Computed values

Compound	Case	Theory	Remark	Result
OH-terminated amorphous SiO2 (4.1 OH nm⁻²)	I atom (in H2ISi; bonded to Si; accepting an H bond from O) of the adsorbed product of the step O-H* + SiH2I2 → O-SiH2I* + HI, areal coverage of 0.69 per square nanometer	r2SCAN ΔSCF on r2SCAN+rVV10 geometries	not checked against measurements; one small patch, and a learned potential made the glass; the surface is metastable, as it has a lower form; the product may have lower forms	core-level I 3d5/2 binding-energy shift (relative to I bonded to Si in gaseous SiH2I2) -0.29 eV; initial-state part of the I 3d5/2 shift (relative to I bonded to Si in gaseous SiH2I2) 0.29 eV; final-state (screening) part of the I 3d5/2 shift (relative to I bonded to Si in gaseous SiH2I2) -0.58 eV
p(2×2) asymmetric-dimer reconstruction of clean Si(100)	I atom (bonded to Si of the surface) of reacted TiI4 (split into I3Ti (on Si) and I (on Si)), areal coverage of 0.85 per square nanometer	PBEsol ΔSCF on r2SCAN+rVV10 geometries	not checked against measurements; other products may be lower	core-level I 3d5/2 binding-energy shift (relative to I bonded to Ti in gaseous titanium tetraiodide) -1.80 eV
bare, unpassivated (110) RuAl	I atom (bonded to 2 Ru and Al of the surface) of reacted TiI4 (split into I3Ti (on Al and Ru) and I (on Al and Ru)), areal coverage of 1.00 per square nanometer	r2SCAN ΔSCF on r2SCAN+rVV10 geometries	not checked against measurements; other products may be lower	core-level I 3d5/2 binding-energy shift (relative to I bonded to Ti in gaseous titanium tetraiodide, after adding the adsorbate-free surface's work function) -1.78 eV; initial-state part of the I 3d5/2 shift (relative to I bonded to Ti in gaseous titanium tetraiodide, after adding the adsorbate-free surface's work function) 0.56 eV; final-state (screening) part of the I 3d5/2 shift (relative to I bonded to Ti in gaseous titanium tetraiodide, after adding the adsorbate-free surface's work function) -2.34 eV
NH2/NH-terminated β-Si3N4(0001) with 6.0 NH2 nm⁻² and 6.0 NH nm⁻²	I atom (in H2ISi; bonded to Si) of the adsorbed product of the step N-H* + SiH2I2 → N-SiH2I* + HI, areal coverage of 0.67 per square nanometer	HSE06 ΔSCF on r2SCAN+rVV10 geometries	not checked against measurements; the product may have lower forms	core-level I 3d5/2 binding-energy shift (relative to I bonded to Si in gaseous SiH2I2) -2.15 eV
monoclinic ZrO2(-111) hydroxylated to 4.5 bridged OH groups/nm²	I atom (no bond to the surface; accepting 3 H bonds from O) of reacted SiH2I2 (split into SiH2 (on O and Zr), I (on Zr) and I (with no bond to the surface)), areal coverage of 0.75 per square nanometer	PBEsol ΔSCF on r2SCAN+rVV10 geometries	not checked against measurements; other products may be lower	core-level I 3d5/2 binding-energy shift (relative to I bonded to Si in gaseous SiH2I2) -3.74 eV
bare α-Al2O3(0001)	I atom (bonded to Al of the surface) of reacted HI (split into I (on Al) and H (on O)), coverage 0.73 per nm²	HSE06 ΔSCF on r2SCAN+rVV10 geometries	not checked against measurements; other products may be lower	core-level I 3d5/2 binding-energy shift (relative to I bonded to H in gaseous HI) -3.22 eV
(2×2)-O_hcp/Ru(0001) at θ_O = 0.25	I atom (bonded to 3 Ru of the surface; one of 3 alike) of reacted TiI4 (split into ITi (on O and Ru) and 3 × I (on Ru)), areal coverage of 0.99 per square nanometer	PBEsol ΔSCF on r2SCAN+rVV10 geometries	not checked against measurements; other products may be lower	core-level I 3d5/2 binding-energy shift (relative to I bonded to Ti in gaseous titanium tetraiodide, after adding the adsorbate-free surface's work function) -1.08 eV
O-terminated TiN(111) (1 ML of O on the sites of the next N layer, with H on one third of the O atoms)	I atom (bonded to Hf; accepting an H bond from O; one of 4 alike) of intact adsorbed HfI4, areal coverage of 1.08 per square nanometer	r2SCAN ΔSCF on r2SCAN+rVV10 geometries	not checked against measurements; an idealized termination	core-level I 3d5/2 binding-energy shift (relative to I bonded to Hf in gaseous HfI4, after adding the adsorbate-free surface's work function) -3.43 eV; initial-state part of the I 3d5/2 shift (relative to I bonded to Hf in gaseous HfI4, after adding the adsorbate-free surface's work function) -2.09 eV; final-state (screening) part of the I 3d5/2 shift (relative to I bonded to Hf in gaseous HfI4, after adding the adsorbate-free surface's work function) -1.34 eV
Mo(110), with half a layer of O in threefold hollows (2×1)	I atom (bonded to Hf) of intact adsorbed HfI4, coverage 0.89 per nm²	RPBE ΔSCF on r2SCAN+rVV10 geometries	not checked against measurements; a charge-transfer final state, so the main line may lie higher	core-level I 3d5/2 binding-energy shift (relative to I bonded to Hf in gaseous HfI4, after adding the adsorbate-free surface's work function) -1.93 eV
OH-terminated m-HfO2(-111) (terminal OH: 2.3 nm⁻², bridging OH: 2.3 nm⁻²)	I atom (in HfI3; bonded to Hf, and to Hf of the surface; accepting 2 H bonds from O; one of 2 alike) of the adsorbed product of the step O-H* + HfI4 → O-HfI3* + HI, areal coverage of 0.76 per square nanometer	r2SCAN ΔSCF on r2SCAN+rVV10 geometries	not checked against measurements; the product may have lower forms	core-level I 3d5/2 binding-energy shift (relative to I bonded to Hf in gaseous HfI4) -2.23 eV; initial-state part of the I 3d5/2 shift (relative to I bonded to Hf in gaseous HfI4) -1.27 eV; final-state (screening) part of the I 3d5/2 shift (relative to I bonded to Hf in gaseous HfI4) -0.96 eV
bare Ir(111)	I atom (in HfI3; bonded to Hf, and to Ir of the surface; one of 3 alike) of reacted HfI4 (split into HfI3 (on Ir) and I (on Ir)), coverage 0.98 per nm²	PBEsol ΔSCF on r2SCAN+rVV10 geometries	not checked against measurements; other products may be lower	core-level I 3d5/2 binding-energy shift (relative to I bonded to Hf in gaseous HfI4, after adding the adsorbate-free surface's work function) -1.22 eV
OH-terminated amorphous InGaZnO4 (6.9 OH nm⁻²)	I atom (bonded to In of the surface; accepting 2 H bonds from O) of reacted SiH2I2 (split into SiH2 (on O), I (on Zn) and I (on In)), areal coverage of 0.86 per square nanometer	HSE06 ΔSCF on r2SCAN+rVV10 geometries	not checked against measurements; one small patch, and a learned potential made the glass; the surface is metastable, as it has a lower form; other products may be lower	core-level I 3d5/2 binding-energy shift (relative to I bonded to Si in gaseous SiH2I2) -2.10 eV